Computed values

1. rhombohedral Ir$_{3}$B [R$\bar{3}$c, #167]: r²SCAN heat of formation 0.12 eV per atom
2. orthorhombic ZrMn$_{5}$O$_{8}$ [C222$_{1}$, #20]: r²SCAN heat of formation -2.29 eV per atom
3. SrC3 [Pm]: r²SCAN+rVV10 heat of formation -0.13 eV per atom
4. ScGe3N5 [Pnma]: r²SCAN heat of formation -0.54 eV per atom
5. orthorhombic Al$_{4}$CrTi$_{11}$ [Amm2, #38]: r²SCAN heat of formation -0.26 eV per atom
6. trigonal FeMn$_{2}$YSr$_{2}$O$_{9}$ [P$\bar{3}$c1, #165]: r²SCAN+U heat of formation -2.64 eV per atom
7. Al2WO6 [P-31m]: r²SCAN heat of formation -2.83 eV per atom
8. CuIn2Si2N5 [P21]: r²SCAN+rVV10 heat of formation -0.62 eV per atom
9. trigonal PtSi$_{2}$As$_{4}$ [P$\bar{3}$, #147]: r²SCAN+rVV10 heat of formation -0.30 eV per atom
10. monoclinic NaRuO$_{5}$P [C2/c, #15]: r²SCAN heat of formation -1.95 eV per atom
11. tetragonal TaSr$_{3}$O$_{5}$ [P4/mbm, #127]: r²SCAN heat of formation -3.01 eV per atom
12. monoclinic Ga$_{5}$Si [C2/m, #12]: r²SCAN heat of formation 0.10 eV per atom